At the PBEsol level, Cd1 S3 Se2 Zn4 (R3m, No. 160) shows a computed lowest direct bandgap of 1.207 eV.